Task: estimate the DFT (r2SCAN) result for an In atom (bonded to 5 O at 2.10 to 2.30 Å) in indium zinc oxide (amorphous, 1 In per 1 Zn) (defect-free, melt-quenched sample 7) (remark: such values missed their lab check, which had only other elements; a learned potential made the glass; the sign means little, as η is near 1).
Answer: quadrupole coupling C_Q of ¹¹⁵In 177 MHz and field-gradient asymmetry η 0.92

Q: What does harmonic transition-state theory on r²SCAN+rVV10//rev-vdW-DF2 give for the HCOOH* → HCO* + OH* step on acac-precovered Ru(101̄5) (1.8 acac nm⁻²) (1.69 nm² cell, acac: acetylacetonate) (remark: the same calculation in rev-vdW-DF2 missed its lab check on clean surfaces' barriers)?
A: The log10 of the forward rate constant in s⁻¹ (200 °C) is 9.1, the log10 of the forward rate constant in s⁻¹ (300 °C) is 9.9, the log10 of the forward rate constant in s⁻¹ (400 °C) is 10.5 and the log10 of the backward rate constant in s⁻¹ (300 °C, per site at unit coverages) is 0.0.